DFT results

Calculations on Be_Ga at the (111) CTB in GaP (No. 216) (rotation-type twin, net charge -1, vs. the equivalent bulk site on whichever side of the polar fault is lower in energy) with r2SCAN (VASP) (remark: not checked against measurements; uncertain by about 0.005 eV from the potential step across the fault) yield a site energy at 1.2 Å from the fault center toward the anion face (hexagonal stacking) of 0.032 eV, an E_site at d = 2.0 Å from the fault center (cation-face side, cubic layer) of 0.015 eV, a site energy at 4.3 Å from the fault center toward the anion face (cubic stacking) of 0.002 eV, an E_site at d = 5.1 Å from the fault center (cation-face side, cubic layer) of 0.001 eV and a site energy at 7.5 Å from the fault center toward the anion face (cubic stacking) of 0.003 eV. With HSE06 on r2SCAN geometries (VASP), we obtain for Te_Si at the (111) intrinsic stacking fault in SiC (No. 216) (charge state 0, relative to its bulk site) (remark: not checked against measurements; the charge may not stay on the guest; a lower structure may be missing) an E_seg (hexagonal stacking, 0.3 Å from the fault midplane toward the cation face) of 0.844 eV, a site energy at 2.2 Å from the fault center toward the anion face (hexagonal stacking) of 0.374 eV and a site energy at 4.7 Å from the fault center toward the anion face (cubic stacking) of 0.302 eV. With r2SCAN (VASP), we obtain for H in an interstitial site at the coherent twin boundary with (111) twin plane in Ge (No. 227) (net charge +1, measured from its minimum-energy position in the bulk) (remark: not checked against measurements) a relative energy of the site adjacent to 2 germanium atoms at a distance of 0.0 Å from the middle of the fault of -0.097 eV, a relative energy of the site adjacent to 1 germanium atoms at a distance of 0.3 Å from the middle of the fault of 0.508 eV, a relative energy of the site adjacent to 2 germanium atoms at a distance of 1.7 Å from the middle of the fault of -0.025 eV, a relative energy of the site adjacent to 2 germanium atoms at a distance of 3.3 Å from the middle of the fault of 0.013 eV, a relative energy of the site adjacent to 2 germanium atoms at a distance of 5.0 Å from the middle of the fault of 0.001 eV and a relative energy of the site adjacent to 1 germanium atoms at a distance of 7.1 Å from the middle of the fault of 0.804 eV. With r2SCAN (VASP), we obtain for Ti_Si at the (111) CTB in Si (No. 227) (charge state 0, relative to its bulk site) (remark: not checked against measurements) a site energy at 1.2 Å from the fault center (hexagonal stacking) of -0.028 eV, a relative energy of the site with local cubic stacking at a distance of 2.0 Å from the middle of the fault of -0.042 eV, a relative energy of the site with local cubic stacking at a distance of 4.3 Å from the middle of the fault of 0.008 eV, a relative energy of the site with local cubic stacking at a distance of 5.1 Å from the middle of the fault of 0.013 eV and a relative energy of the site with local cubic stacking at a distance of 7.5 Å from the middle of the fault of 0.001 eV. With r2SCAN (VASP), we obtain for C substituting for Ga at the (110) antiphase boundary in GaAs (No. 216) (after in-plane rigid-body translation from the ideal structure, charge state +1, relative to the same site in the bulk) (remark: not checked against measurements; the reference site may not be converged) a segregation energy at a site with 1 gallium and 3 arsenic neighbours, 0.9 Å from the fault centre of -0.837 eV, a relative energy of the site adjacent to 4 arsenic atoms at a distance of 3.0 Å from the middle of the fault of 0.076 eV, a relative energy of the site adjacent to 4 arsenic atoms at a distance of 5.0 Å from the middle of the fault of -0.090 eV and a relative energy of the site adjacent to 4 arsenic atoms at a distance of 7.0 Å from the middle of the fault of 0.079 eV. With r2SCAN+rVV10 on rescaled PBEsol geometries, we obtain for the Ag impurity on the (0001) surface of Ru (No. 194) ((01-19) vicinal, no reconstruction, terraces averaging 10.5 Å in width separated by alternating A- and B-type steps, for the close-packed A-step with a square microfacet, coverage of one Ag per 8.1 Å of step, with respect to Ag replacing a first-layer Ru atom in the middle of the terrace) (remark: not checked against measurements) a relative energy of the solute on a step-edge Ru lattice site of -0.46 eV, a relative energy of the solute on a first-layer Ru lattice site at the base of the step of 0.52 eV, a relative energy of the step-bound adatom configuration (additional Ru atom taken at the bulk energy per atom) of -0.48 eV and an energy of the terrace adatom site, with the extra Ru atom at its bulk chemical potential of 0.18 eV. With PBEsol on rescaled r2SCAN geometries (VASP), we obtain for P_Sb at the (111) intrinsic stacking fault in InSb (No. 216) (charge state 0, relative to its bulk site) (remark: not checked against measurements) a site energy at 0.5 Å from the fault center toward the anion face (hexagonal stacking) of 0.012 eV, an E_seg (hexagonal stacking, 3.3 Å from the fault midplane toward the cation face) of 0.012 eV and a site energy at 4.3 Å from the fault center toward the anion face (cubic stacking) of 0.009 eV. Calculations on Ni substituting for Al at the (111) antiphase boundary in Al3Sc (No. 221) (displacement vector 1/2[1-10], relative to its bulk site) with RPBE on rescaled r2SCAN geometries (VASP) (remark: not checked against measurements) yield a segregation energy at a site with 8 aluminum and 4 scandium neighbours, 1.1 Å from the fault centre of 0.277 eV and a segregation energy at a site with 9 aluminum and 3 scandium neighbours, 1.1 Å from the fault centre of 0.111 eV.